Simulation summary

At the PET-OMAD-S (machine-learned potential) level, Mg2LaZn4 (I4/mmm) shows an elastic stiffness constant C11 of 106.2 GPa, an elastic stiffness constant C12 of 40.36 GPa, an elastic stiffness constant C13 of 29.42 GPa, an elastic stiffness constant C33 of 84.06 GPa and an elastic stiffness constant C44 of -170.0 GPa.
According to PET-OMAD-S (machine-learned potential), tetragonal aluminium phosphide (P4_2/mnm) has an elastic stiffness constant C11 of 77.99 GPa, an elastic stiffness constant C12 of 81.39 GPa, an elastic stiffness constant C13 of 57.45 GPa, an elastic stiffness constant C33 of 151.1 GPa and an elastic stiffness constant C44 of 34.25 GPa.
According to BEEF-vdW, tetragonal LGSe (P-4m2) has an elastic stiffness constant C11 of 80.33 GPa, an elastic stiffness constant C12 of 12.27 GPa, an elastic stiffness constant C13 of 25.75 GPa, an elastic stiffness constant C33 of 51.48 GPa and an elastic stiffness constant C44 of -149.1 GPa.
At the PET-OMAD-S (machine-learned potential) level, rhombohedral Au2SiSb (R-3m) shows an elastic stiffness constant C11 of 152.8 GPa, an elastic stiffness constant C12 of 93.72 GPa, an elastic stiffness constant C13 of 92.26 GPa, an elastic stiffness constant C33 of 127.0 GPa and an elastic stiffness constant C44 of 37.47 GPa.
At the PET-MAD-S 1.6 (machine-learned potential) level, tetragonal Zr2As2S (I4/mmm) (remark: doubtful: the cell is unstable against strain in DFT) shows an elastic stiffness constant C11 of 42.58 GPa, an elastic stiffness constant C12 of 114.8 GPa, an elastic stiffness constant C13 of 51.03 GPa, an elastic stiffness constant C33 of 82.80 GPa and an elastic stiffness constant C44 of 9.88 GPa.
According to PET-OMat-S (machine-learned potential), rhombohedral Ba2NiZn (R3m) has an elastic stiffness constant C11 of 31.38 GPa, an elastic stiffness constant C12 of 16.27 GPa, an elastic stiffness constant C13 of -0.26 GPa, an elastic stiffness constant C33 of 0.22 GPa and an elastic stiffness constant C44 of 0.00 GPa.
According to PBEsol, tetragonal Cu5InAl4 (P4/mmm) (remark: doubtful: the cell is unstable against strain in DFT) has an elastic stiffness constant C11 of 126.0 GPa, an elastic stiffness constant C12 of 116.5 GPa, an elastic stiffness constant C13 of 102.5 GPa, an elastic stiffness constant C33 of 120.2 GPa and an elastic stiffness constant C44 of -83.29 GPa.
At the PET-OMAD-S (machine-learned potential) level, tetragonal Zn5GaSn (P4/mmm) shows an elastic stiffness constant C11 of 99.81 GPa, an elastic stiffness constant C12 of 47.02 GPa, an elastic stiffness constant C13 of 55.75 GPa, an elastic stiffness constant C33 of 84.04 GPa and an elastic stiffness constant C44 of -14.68 GPa.
According to PBEsol, rhombohedral SrPdBr6 (R-3m) has an elastic stiffness constant C11 of 10.02 GPa, an elastic stiffness constant C12 of 6.09 GPa, an elastic stiffness constant C13 of 12.78 GPa, an elastic stiffness constant C33 of 49.00 GPa and an elastic stiffness constant C44 of 15.10 GPa.
At the PET-MAD-S 1.6 (machine-learned potential) level, LiPbSb (F-43m) (remark: doubtful: the cell is unstable against strain in DFT) shows an elastic stiffness constant C11 of 29.16 GPa, an elastic stiffness constant C12 of 31.98 GPa and an elastic stiffness constant C44 of -3.84 GPa.
At the PET-MAD-S 1.6 (machine-learned potential) level, trigonal Li2Zn3 (P-3m1) shows an elastic stiffness constant C11 of 43.16 GPa, an elastic stiffness constant C12 of 50.05 GPa, an elastic stiffness constant C13 of 15.88 GPa, an elastic stiffness constant C33 of 82.34 GPa and an elastic stiffness constant C44 of -0.23 GPa.
According to PBEsol, trigonal silver hexafluorotitanate (P-31m) (remark: doubtful: the cell is unstable against strain in DFT) has an elastic stiffness constant C11 of 65.34 GPa, an elastic stiffness constant C12 of 54.58 GPa, an elastic stiffness constant C13 of 63.48 GPa, an elastic stiffness constant C33 of 88.24 GPa and an elastic stiffness constant C44 of 3.83 GPa.